DFT results

K2AgAlCl6 (potassium silver aluminum chloride) [Fm-3m], -0.8% biaxial strain in the (001) plane; GLLB-SC (remark: doubtful); hole conductivity effective mass (directional harmonic mean) 1.039 m_0